Calculated properties

1. Ga₂O₃ in the amorphous phase, O atom (bonded to 3 Ga; 2.84 Å from the defect) at interstitial H (charge +1; as a hydroxyl; nearest metals Ga at 2.4 Å, Ga at 2.5 Å, Ga at 3.0 Å, Ga at 3.3 Å and Ga at 3.4 Å): HSE06 on r²SCAN geometries (remark: such values missed their lab check; a learned potential made the glass) quadrupole coupling C_Q of ¹⁷O 6.21 MHz
2. anatase polymorph of TiO₂ with 1 Pb and 2 Ta incorporated substitutionally at Ti sites for every 8 formula units, most stable of the configurations tested, unstressed, P2 space group, axes in the ideal anatase setting with a ≤ b: DFT-LDA (remark: the same calculation in PBEsol on the r2SCAN+rVV10 structure missed its lab check; one mode may be slightly unstable) optical permittivity along a 6.23, optical permittivity along b 6.23, optical permittivity along c 5.67
3. methyl-terminated OSG (SiCOH) with Me/Si = 1.0 (Si₂₂C₂₂O₃₃H₆₆ cell), one Ar atom, single-cell bottleneck, center-to-nearest-atom distance 2.17 Å in the pristine glass, closest approach 2.64 Å between Ar and H: transition-state theory on r²SCAN+rVV10 (remark: not checked against measurements; the glass is a bond-switching model; uncertain by an order of magnitude or more; a real film may be far more permeable) log10 of the permeability in mol/(m s Pa) (that cell's, dilute gas, 25 °C) -18.3, log10 of the permeability in mol/(m s Pa) (that cell's, dilute gas, 200 °C) -16.6, log10 of the permeability in mol/(m s Pa) (that cell's, dilute gas, 400 °C) -15.7
4. isolated slab with 4 metal-atom layers built from bulk ferroelectric Pca21 HfO₂ in the (001) orientation, polar direction c, 26 Å² surface cell with 1 H⁺ attached to the negative face and 1 OH⁻ to the positive face: r²SCAN+rVV10 (remark: not checked against measurements; rough, as the bare film leaves this phase) energy change from the bare film (per pair of charges put on the faces, taking up H2O, negative if favorable) -1.329 eV
5. fluorine-passivated α-Al₂O₃(0001) with 15.3 fluorine atoms per nm², reaction Al* + 3 F* + 3 Hacac(g) → Al vacancy + Al(acac)3(g) + 3 HF(g) at a top Al atom (originally bonded to 3 O and 3 F), 1.37 nm² slab cell: ωB97M-V//r²SCAN+rVV10 (remark: r2SCAN+rVV10 missed its lab check on which materials etch) overall reaction energy per atom removed 3.33 eV
6. atomic I adsorbed on Si-terminated PtSi(011) (axes b < a < c) precovered with 3.8 CH2CHCH2 per nm², slab cell with a surface area of 1.58 nm²: optB88-vdW//rev-vdW-DF2 (remark: the same calculation in rev-vdW-DF2 missed its lab check on clean surfaces) adsorption energy (negative if bound) -2.64 eV, change in adsorption energy from the clean surface (positive if weaker) 0.08 eV
7. gas-phase reaction BF3 + H2O → BF2(OH) + HF: PBE0-D3(BJ) magnitude of the transition state's imaginary frequency 997 cm-1, O-H distance in the transition state (breaking bond) 1.269 Å, B-F distance in the transition state (breaking bond) 1.653 Å, F-H distance in the transition state (forming bond) 1.118 Å, B-O distance in the transition state (forming bond) 1.493 Å
8. 32° asymmetrical (-3 -2 3)//(-1 -3 8) grain boundary of CuAl₂ (θ phase): r2SCAN meta-GGA (remark: not checked against measurements; sensitive to the k-points) grain boundary energy 0.46 J/m²
9. second transition state in the aqueous cleavage of the Ge-Cl bond of Ge(OH)3-Cl by water, 3 further explicit waters, in pure water, associative path; at this point: H transfer: ωB97M-V/SMD//B3LYP-D4 Ge-Cl Wiberg bond order (bond to the leaving group) 0.56, intrinsic atomic orbital charge on the central Ge 1.63 e, intrinsic atomic orbital charge on the leaving Cl -0.54 e
10. nitrogen vacancy (V_N) in the vicinity of the Al₂O₃/GaN(0001) interface, in GaN, 6.1 Å from interface 2 (GaN (000-1), N face, against Al₂O₃), 4 Ga neighbours: r2SCAN meta-GGA (remark: one site in one model; a metastable level in HSE06; not converged with the cell's size; the same calculation in HSE06 missed its lab check) transition level above valence band of GaN (+3/+2) 0.20 eV
11. the reaction Ru(CH3C(CH)C(CH2)CH3)(CO)3* → Ru(CO)3* + CH3C(CH)C(CH2)CH3* on Ru(10-11): optB88-vdW//rev-vdW-DF2 (remark: this method puts whole depositions too far uphill; a ligand is bound by another atom than usual) reaction energy (each species adsorbed separately) -0.14 eV
12. Co substituting for Ni at the Σ3 (112)[1-10] symmetric tilt grain boundary in CsCl-type NiAl, 1.24 solute atoms per nm²: LDA + Landauer transport (remark: the same calculation in r2SCAN missed its lab check on pure metals' clean boundaries; the solute hardly binds there; the solute's site lies off the boundary plane; the functionals differ widely on the added resistance; what a magnetic solute adds depends strongly on the functional; the functionals differ on the solute's moment; may not be converged; its magnetic state is unsure) specific resistance added to the clean boundary's 0.036 fΩ m², specific resistance 0.310 fΩ m², mean electron reflection probability 24.6 %, Landauer conductance per area 0.7937 ×10¹⁵ S/m²
13. cubic iridium (Ir) [Fm-3m]: r2SCAN meta-GGA bulk modulus 377 GPa [experimental value: Ir (fcc, Fm-3m): bulk modulus = 360 GPa (powder, 298 K, XRD compression EoS fit)]
14. amorphous WO₃ with 4.1 OH/nm² (model of the native oxide on W), reaction O-H* + HfCp2Me2 → O-Hf(C5H5)2Me* + CH4 (HfCp2Me2 = bis(cyclopentadienyl)dimethylhafnium), A = 1.46 nm², P = 10 Pa: transition-state theory on HSE06-D3(BJ)//r²SCAN+rVV10 (remark: r2SCAN+rVV10 missed its lab check on sticking probabilities; a lower path may exist; one patch of a glass that a learned potential made) log10 of the net rate per site in s⁻¹, ignoring competing reactions (150 °C) 4.1, log10 of the net rate per site in s⁻¹, ignoring competing reactions (250 °C) 4.1, log10 of the net rate per site in s⁻¹, ignoring competing reactions (350 °C) 4.0, log10 of the net rate per site in s⁻¹, ignoring competing reactions (450 °C) 3.9
15. an isolated pair of neutral He and Cd atoms, lowest electronic state found, relative to the separate atoms: scalar-relativistic ωB97M-V (remark: not checked against measurements) interaction energy (0.7 Å apart) 78.86 eV, interaction energy (0.8 Å apart) 50.82 eV, interaction energy (0.9 Å apart) 33.28 eV, interaction energy (1 Å apart) 22.00 eV, interaction energy (1.1 Å apart) 14.71 eV, interaction energy (1.2 Å apart) 9.995 eV
16. N at an interstitial site of the Σ5(210)[001] STGB in Al₃Sc (L12 structure), solute coverage 2.68 atoms/nm²: r²SCAN + Landauer transport (remark: this method missed its lab check on pure metals' clean boundaries; may not be converged) specific resistance added to the clean boundary's 0.22 fΩ m², specific resistance 1.76 fΩ m², mean electron reflection probability 50.3 %, Landauer conductance per area 0.2863 ×10¹⁵ S/m²